Simulation summary

Q: What does r2SCAN broken-symmetry total energies give for NV⁻ in 3C-SiC at (+2, +2, +2)% strain, 2.7% ¹³C and 2% ²⁹Si?
A: The E_singlet − E_triplet is 0.19 eV.

Task: estimate the VASP (PBEsol with hybrid band edges) result for WSe2 containing 10^20.65 Nb atoms/cm³, grown at 1100 °C and anion richness 0.6 (0 = anion-poor, 1 = anion-rich).
Answer: log10 of the free hole concentration p in cm⁻³ 20.65, acceptor ionisation energy 0.139 eV and dopant supersaturation -0.139 eV

Task: estimate the r2SCAN+rVV10 result for SmAgSe2 (P-421m).
Answer: calculated density 6.82 g/cm³ and energy relative to competing phases 12 meV atom⁻¹

Task: estimate the r2SCAN result for GaS3Y4 (#139).
Answer: enthalpy of formation -1.9 eV per atom